Calculated properties

| Compound | Case | Theory | Remark | Average bond distance in metal layer 1 counting from the positively polarised surface [angstrom] | Average bond distance in metal layer 2 counting from the positively polarised surface [angstrom] | Average bond distance in metal layer 3 counting from the positively polarised surface [angstrom] | Average bond distance in metal layer 4 counting from the positively polarised surface [angstrom] | Average bond distance in metal layer 5 counting from the positively polarised surface [angstrom] | Average bond distance in metal layer 6 counting from the positively polarised surface [angstrom] |
|---|---|---|---|---|---|---|---|---|---|
| substrate-free HfO2 film with a thickness of 8 cation layers, cut parallel to the (101) plane of the polar Pca21 crystal | P ∥ c, 2 × (O → 2 F) per face, 36 Å² cell | r²SCAN+rVV10 | not checked against measurements; it may have no barrier to the lower form; only metastable | 2.027 | 2.119 | 2.116 | 2.122 | 2.115 | 2.110 |